Simulation summary

| Formula | Symmetry | System | Theory | Remark | Result |
|---|---|---|---|---|---|
| HfRhCuAl | F-43m | - | HSE06 | - | density of states within about 0.4 eV of the Fermi level 0.445 states/eV per atom |
| MgLa₂P₂ (100) | P4/mbm | 11.5 Å thick | r²SCAN+SOC | doubtful: it includes the strain energy of another functional's geometry | surface energy 1.54 J/m2 |
| Cu₅AgZnO₈ | Immm | - | LDA | - | density of states within about 0.4 eV of the Fermi level 0.483 states/eV per atom |
| TlAsSe3 | P21 | (100) surface, 14.3 Å film | PBEsol | - | electron affinity 3.83 eV |
| Ti₈Ge₄AlSnPb₂ | C2/m | - | MACE-MPA-0 (machine-learned potential) | - | volume 18.9 Å³/atom |
| Zr₂TiSn₂Se₁₀ | C2/m | neutral Vac(Se) (next to 2 Ti and 1 Zr), supercell size: 30 atoms, reference: pure elements | r²SCAN+D3(BJ) | - | defect formation energy 2.56 eV |
| V₃Mo | - | film with its surfaces parallel to the (100) planes, approx. thickness: 9 Å, orientation: {100} (parent cubic basis) | HSE06 | - | calculated band gap 0.00 eV |
| Cu₂CdGeSSe₃ | Cm | - | PET-OMat-S (machine-learned potential) | - | volume 22.9 Å³/atom |
| Mg3Cd5Se8 | Pm | neutral Se vacancy (site 4 of 6), 32-atom cell | r²SCAN | - | mean outward shift of the defect site's first shell of neighbours -0.237 Å; largest shift of a host atom 0.741 Å |
| Co2AgSn4 | R-3m | - | PBEsol | - | energy of formation -0.09 eV/atom |
| Cs₃MnO₃ | P1 | Rb(Cs) (5-fold site), on 1 of 12 sublattice sites | r²SCAN+rVV10 | doubtful: it includes the strain energy of another functional's geometry | substitution energy 0.07 eV |
| CaPtGe (100) | Imm2 | 4.3 Å thick | PBEsol | - | surface energy 1.06 J/m2 |
| LaPd₂Sn₂ (010) | C2/m | 6.8 Å thick | r²SCAN | - | mean distance to the nearest neighbour 2.747 Å; distance between the film's outermost nuclei 6.038 Å; shortest distance between two atoms 2.601 Å |
| Ru5Rh | R32 | - | PET-OMat-S (machine-learned potential) | - | energy of formation 0.00 eV/atom |
| MoCuAl₂ | P4/mmm | - | PBEsol+DMFT | - | largest lasting moment of a d shell in the paramagnet 0.350 μB; largest instantaneous moment of a d shell 1.717 μB |
| LiLa₂FeO₆ | R3̄ | In(Fe), on 1 of 4 sublattice sites | HSE06 | not the ground state | calculated widest gap near the Fermi level 1.402 eV; calculated gap between filled and empty levels 0.707 eV; net spin moment of the cell 7 μB; largest spin moment on one atom 2.738 μB |